1. ThFe₂Si₂ (space group I4/mmm), -2.4% strain applied along the [100] axis: GGA-PBEsol lowest q = 0 optical phonon frequency ν_opt (minus sign if imaginary) 135.6 1/cm
2. PtSe₅SF₂ (space group P1), keeping the NiSe₅SF₂ lattice: rev-vdW-DF2 harmonic mean of the directional hole effective masses 0.605 mₑ
3. Ag6CdGa (space group P4/mmm): HSE E_f -0.04 eV per atom
4. ZrPtNi₃Pd (space group Cm), Cm chemical order, 33% hetero-pairs: r²SCAN density 11.58 g/cm^3, nearest-neighbor distance averaged over all atoms 2.502 Å, lattice constant a 8.342 Å, cell length b 4.966 Å, c 8.374 Å, conventional-cell β 109.8 degrees
5. Li₂KAsI₆ (space group R-3): MACE-MPA-0 (machine-learned potential) Voigt–Reuss–Hill shear modulus 5.23 GPa, E_Hill 13.08 GPa, stiffness matrix element C11 24.71 GPa, stiffness matrix element C12 6.92 GPa, stiffness matrix element C13 3.65 GPa, stiffness matrix element C33 9.70 GPa
6. LiClF6 (space group R-3): PET-MAD-S 1.6+D3(BJ) (machine-learned potential) B0 17 GPa
7. ZnCoSe₂ (space group P-4m2): r2SCAN+rVV10 atomic volume 21.6 Å³/atom
8. bilayer nickelate La₃Ni₂O₆, (001) biaxial strain, ε = +2.4%: GGA-PBEsol (remark: doubtful: two programs disagree under PBEsol) average DOS within approximately ±0.4 eV of the Fermi level 0.670 states/eV per atom